DFT results

Calculations on an O atom (bonded to 1 In, 1 Ga and 1 Zn; to 2 In, 1 Ga and 1 Zn without the defect; 3.60 Å from the defect) at an O vacancy holding two H (charge +2; as one H on metal and a hydroxyl; the missing O was bonded to 2 In, 1 Ga and 1 Zn; nearest metals Ga at 1.9 Å, Zn at 2.1 Å, In at 2.3 Å, In at 2.5 Å and Zn at 3.3 Å) in amorphous InGaZnO₄ cooled from the melt at 3 K/ps with LAK on r2SCAN geometries (remark: such values missed their lab check; a learned potential made the glass) yield a ¹⁷O C_Q of 3.95 MHz.